DFT results

* cubic LiTlFe4O8 (F-43m): r2SCAN+U volume 11.5 Å³ per atom